Computed values

At the r2SCAN+rVV10 level, a ferroelectric Pca2_1 ZrO2(001) film sandwiched between Ti-terminated TiN(111) electrodes under short-circuit conditions (8 cation planes thick, rock-salt TiN strained to fit the film, abrupt single-domain model, polarization counted from cubic fluorite, with 1/2 O removed for each outermost cation at its top interface, polarized toward the top interface) (remark: not checked against measurements) shows an ε_zz at the film center (relative to bulk at the same in-plane lattice) of 0.2 % and an average out-of-plane polar displacement of cations relative to anions in the bulk of 0.29 Å.

At the r2SCAN+rVV10 level, a shorted capacitor of tetragonal (P4mm) BaTiO3 (001) on SrO-ended SrRuO3(001) and under TiN(001) (17 cation planes thick, ending in TiO2, cubic perovskite SrRuO3 and rock-salt TiN strained to fit the film, abrupt single-domain model, polarized away from the top interface, reached by spontaneous reversal from the opposite polarity) (remark: not checked against measurements; the top electrode is strained by up to 6.1%) shows an ε_zz at the film center (relative to bulk at the same in-plane lattice) of 0.2 %.

According to r2SCAN+rVV10, a short-circuited MoN(0001)/ZnO(0001)/MoN(0001) capacitor with a wurtzite film and N-terminated electrodes (8 cation planes thick, NiAs-type MoN strained to fit the film, abrupt single-domain model) (remark: not checked against measurements; an electrode reconstructed) has an ε_zz at the film center (relative to bulk at the same in-plane lattice) of -0.4 %.

At the r2SCAN+rVV10 level, an MFM capacitor at 0 V (ferroelectric: tetragonal P4mm BaTiO3 (001), both electrodes: Cr (001)) (16 cation planes thick, ending in TiO2 below and BaO above, bcc Cr strained to fit the film, abrupt single-domain model, polarized away from the top interface) (remark: not checked against measurements) shows an ε_zz at the film center (relative to bulk at the same in-plane lattice) of 0.1 % and an average out-of-plane polar displacement of cations relative to anions in the bulk of 0.14 Å.